DFT results

Crystal, Symmetry, System, Method, Calculated band-gap energy [eV]
orthorhombic Pd₂Se₃, Cmcm, -, evGW0@r2SCAN, 0.74
Pt₆Cu₅Sb, -, "(001)-oriented film, thickness: approx. 12 Å, indexing: ordered cell", HSE06 hybrid DFT, 0.00